We ran r2SCAN meta-GGA on a Sc atom occupying a Zr lattice site (site 1 of 2) in C₇Ta₄Zr₃ (space group C2/m) (1/9 substitution) and found that its lattice constant a is 5.580 Å, its lattice constant b is 3.221 Å, its lattice constant c is 18.54 Å, its mean distance from the doped site to its 6 nearest neighbours is 2.326 Å and its change in volume per atom is -0.244 %.

We ran DFT (PBEsol) on a (101) film of BaMg (about 12 Å thick, with La for the outermost Ba) and found that its density of states within about 0.2 eV of the Fermi level is 1.225 states/eV per atom.

When the (11-20) surface of NiAs-type BaO (space group P63/mmc) (11.2 Å film) is calculated with HSE06 hybrid DFT, the mean distance to the nearest neighbour is 2.566 Å, the distance between the film's outermost nuclei is 9.601 Å and the shortest distance between two atoms is 2.512 Å.

When a Ni atom occupying a B lattice site in BCa₃O₃P (space group P6₃/mmc) (1/6 substitution) is calculated with DFT (PBEsol), the net spin moment of the cell is 1 μB and the largest spin moment on one atom is 0.830 μB.

When ClF₂NaSn (space group P2₁/m) is calculated with DFT (PBEsol), the bulk modulus is 25 GPa.

When a vanadium atom occupying a Ti lattice site (6-fold site) in Ge₂NiSi₂Ti₃ (space group Pm) (1/12 substitution) is calculated with HISS, the density of states within about 0.4 eV of the Fermi level is 0.363 states/eV per atom.

We ran HSE06 hybrid DFT on a neutral interstitial Ar atom in Ba₄Cu₃O₆Se (space group Im-3m) (28-site supercell, all Δμ = 0 relative to the elemental phases) (remark: doubtful: it includes the strain energy of another functional's geometry) and found that its formation energy is 4.29 eV.

When a cotunnite-type F₂Mn(001) slab (space group Pnma) (3.4 Å thin film) is calculated with DFT (PBEsol) (remark: not the ground state), the ionization energy is 5.45 eV.